First-principles data

DD-r²SCAN run on β-Ga2O3 (C2/m), vacancy of O, in its lowest form at each charge (remark: not checked against measurements) finished: P_min (q = 0), lowest principal value of the elastic dipole tensor Pij (P > 0 for expansion) = -10.6 eV, P2 (q = 0), elastic dipole tensor eigenvalue with P1 ≤ P2 ≤ P3 (positive for expansion) = -1.8 eV, maximum eigenvalue of the elastic dipole tensor Pij for q = 0 (positive = expansive) = 0.7 eV
r²SCAN+rVV10 run on tetragonal (P42/nmc) HfO2 with Lu on 12.5% of the cation sites and Ta on 12.5% of the cation sites, stress-free, one quasi-random Hf24Lu4Ta4O64 cell finished: effective coordination number of oxygen = 3.2, average bond distance of O to its bonded neighbors = 2.126 Å